DFT results

PBEsol run on InSiCN in P3m1 finished: bulk modulus = 173 GPa
HSE06 run on Tl2S in P-3m1, on the lattice of Tl2Se (remark: without LO-TO splitting) finished: top optical phonon = 163 cm-1
r2SCAN+rVV10 run on ScReNi4 in F-43m finished: net moment = 0.66 μB/atom
MACE-MPA-0 (machine-learned potential) run on Zr2CoNi in P21/m, biaxially strained by -0.5% in the (001) plane finished: energy relative to the unstrained cell = 0.337 meV/atom, mean in-plane stress, positive in tension = -0.663 GPa
RPA@r2SCAN run on VGeP in I4mm finished: energy of formation = -0.30 eV/atom
SevenNet-l3i5 (machine-learned potential) run on Ta2CoNi3 in R-3m (remark: without LO-TO splitting) finished: top optical phonon = 392 cm-1
RPA@r2SCAN run on Li2TiF6 in P-31m finished: energy of formation = -3.36 eV/atom
PBEsol run on Rb3AgO2 in Ibam (remark: doubtful) finished: hole mass (harmonic mean over directions) = 3.869 m_e
PBEsol run on Ba2ZnF6 in P-3m1 (remark: without LO-TO splitting) finished: top optical phonon = 445 cm-1
vdW-DF3-opt2 run on YRu2GeP in I4mm finished: density of states within about 0.2 eV of the Fermi level = 0.348 states/eV per atom
HSE06 run on BaGa2SiN4 in I-42m finished: calculated band gap = 1.41 eV
DD-r2SCANH+SOC run on HgCd3Se4 in P-43m, keeping the HgZn3Se4 lattice finished: calculated smallest direct gap = 1.506 eV
r2SCAN run on Na2PdS2 in Cmc21 finished: volume = 19.9 Å³/atom
PBEsol run on TaWRu in Amm2 finished: longitudinal speed of sound in a polycrystal = 5.077 km/s, transverse speed of sound in a polycrystal = 2.607 km/s, elastic Debye temperature = 347.9 K
HSE06 run on MnAlGe in I4mm finished: lowest optical phonon at the zone centre (negative if imaginary) = 221.0 cm⁻¹
PBEsol run on Al2B3N5 in R3m, -2.25% biaxial strain in the (0001) plane finished: lowest optical phonon at the zone centre (negative if imaginary) = 125.0 cm⁻¹, mean lattice thermal conductivity at 300 K = 127.9 W/(m K), lattice thermal conductivity across the c axis at 300 K = 166.2 W/(m K), mean lattice thermal conductivity at 300 K with a single isotope of each element = 136.3 W/(m K)
PBEsol run on Ca6Si2O in Fm-3m finished: energy of formation = -0.94 eV/atom
r2SCAN run on Ba4CaTe5 in I4/mmm finished: lattice constant a = 4.927 Å, lattice constant c = 34.60 Å, density = 4.855 g/cm³, mean distance to the nearest neighbour = 3.384 Å
PBEsol run on Cu3TaS2Te2 in Cmm2 finished: energy of formation = -0.42 eV/atom
r2SCAN run on Ti3VGa2N2 in P3m1 finished: density of states within about 0.2 eV of the Fermi level = 0.512 states/eV per atom
SCAN run on damiaoite (PtIn2) finished: energy of formation = -0.69 eV/atom
SCAN+rVV10 run on KCuS in Pnma finished: calculated smallest direct gap = 1.950 eV
PBEsol run on Al2PAsO8 in Cmmm, keeping the Al2PSbO8 lattice finished: lowest optical phonon at the zone centre (negative if imaginary) = 202.0 cm⁻¹
HISS run on WAu4 in R-3m finished: calculated band gap = 0.00 eV